Simulation summary

| formula | case | functional | remark | result |
|---|---|---|---|---|
| IrI3/IrAl(110) with mixed Al/Ir termination | - | detailed balance with unit sticking on optB88-vdW//rev-vdW-DF2 | the same calculation in rev-vdW-DF2 missed its lab check on binding energies; some starts fell apart, so it may be short-lived | desorption rate constant at 200 °C, log10(k/s⁻¹) -40.8; desorption rate constant at 300 °C, log10(k/s⁻¹) -30.4; desorption rate constant at 400 °C, log10(k/s⁻¹) -23.2 |
| one sulfur atom incorporated on the nickel sublattice of NiSi at 0.3 Å below the Ni/Si-terminated (111) face | cell edges b₀ < a₀ < c₀, S sits off the site in the optimized structure | BEEF-vdW on rescaled rev-vdW-DF2 geometries | the same calculation in rev-vdW-DF2 missed its lab check on pure metals | substitution energy with S referenced to gas-phase H2S minus H2 and Ni to ferromagnetic bulk Ni -0.08 eV; segregation energy ΔE_seg referenced to a like site 4.0 Å beneath the surface (negative values favour this site) -3.17 eV |